First-principles data

Ru3PtPd2Si3 (space group Pm), neutral Pt vacancy, 36-atom cell
functional: DFT-PBEsol
electronic DOS in a window of about ±0.4 eV centered on the Fermi energy: 0.712 states/eV per atom